First-principles data

Formula	Case	Method	Remark	C_Q (e²qQ/h) of ⁷¹Ga [MHz]
amorphous InGaZnO4	Ga atom (bonded to 4 O; 3.58 Å from the defect) at an O vacancy holding one H (charge +1; as H on metal; the missing O was bonded to 1 In, 1 Ga and 2 Zn; nearest metals Zn at 2.1 Å, Ga at 2.1 Å, In at 2.1 Å, Zn at 2.3 Å and Zn at 3.3 Å)	LAK on r2SCAN geometries	such values missed their lab check; a learned potential made the glass	16.4